Calculated properties

When the point defect Cr_B in cubic BN (F-43m) (charge 0, spin 3/2, about C2v symmetry, nucleus: B with 4 N at 1.49 to 1.58 Å, 2.64 Å from the atom with the most spin, mean of 2 alike) is calculated with hybrid DFT (HSE06) (remark: in a test radical the isotropic part was over 25% off the all-electron value), the isotropic ¹¹B hyperfine coupling constant is 2.41 MHz and the dipolar hyperfine coupling T of ¹¹B (A∥ = a_iso + 2T) is 1.23 MHz.